Q: What does r²SCAN give for IrPTe (space group Pca2$_{1}$)?
A: The stiffness coefficient c$_{44}$ is 91.7 GPa, the stiffness coefficient c$_{55}$ is 98.7 GPa and the stiffness coefficient c$_{66}$ is 94.0 GPa.

Q: What does r²SCAN give for VNiRuGe (space group I$\bar{4}$m2)?
A: The local magnetic moment on V is 0.67 Bohr magnetons, the local magnetic moment on Ni is 0.29 Bohr magnetons and the local magnetic moment on Ru is -0.04 Bohr magnetons.

Task: estimate the r2SCAN+U+rVV10 result for BaMnO2At (space group Cmcm).
Answer: magnitude of m$_{s}$(Mn) with SOC 3.23 Bohr magnetons

Task: estimate the r2SCAN+U result for PbFeO(BO3) (space group Pnma).
Answer: Pugh's ductility index (B/G) 1.94, longitudinal speed of sound 4.39 km/s, v$_{t}$ 2.42 km/s, Debye-averaged speed of sound 2.70 km/s, θ$_{Debye}$ 345 K and minimum lattice thermal conductivity κ$_{min}$ 0.94 W/(m·K)

Q: What does r²SCAN give for CaIn$_{8}$ (space group I4/mmm)?
A: The spectral width of the indefinite-permittivity range is 0.00 eV and the absorptive part ε$_{2}$ of the interband dielectric function averaged from 800 to 2500 nm is 101.

Q: What does HSE give for MgNbMoO$_{6}$ (space group P4$_{2}$nm)?
A: The calculated E$_{g}$ is 1.66 eV.

Task: estimate the r2SCAN+rVV10 result for Cs$_{3}$Cd$_{2}$GeBr$_{9}$ (space group P$\bar{3}$m1).
Answer: 4p-projected electron count per Ge site in the occupied bands 1.6, 4p-projected electron count per Br site in the occupied bands 5.6 and occupied Br 4p band center relative to the valence band maximum -2.13 eV

Task: estimate the r2SCAN+rVV10 shifted to the HSE06 gap result for C$_{18}$H$_{18}$GeSn (space group P$\bar{1}$).
Answer: refractive index in the long-wavelength limit 1.82, clamped-ion dielectric permittivity ε(∞) 3.30, n(589 nm) 1.87, long-wavelength refractive-index anisotropy 0.134, double refraction for 589 nm light 0.148 and Abbe coefficient 23

Task: estimate the HSE result for HgCd$_{2}$O$_{3}$ (space group R$\bar{3}$m).
Answer: calculated E$_{g}$ 1.32 eV

Q: What does r2SCAN+rVV10 give for Ba$_{5}$As$_{4}$ (space group Cmce)?
A: The electron effective mass is 2.10 m₀.

Q: What does r²SCAN give for Y6Ag16Al7 (space group Fm-3m)?
A: The avg. Bader charge (Y) is 1.60 e, the avg. Bader charge (Ag) is -1.00 e and the avg. Bader charge (Al) is 0.91 e.

Task: estimate the r²SCAN result for Sc2IrPt3Sn4 (space group P-4m2).
Answer: absorption cross section per unit volume of a small sphere in water from 400 to 700 nm 16 μm²/μm³ and absorption cross section per unit volume of a small sphere in water from 700 to 1350 nm 4.7 μm²/μm³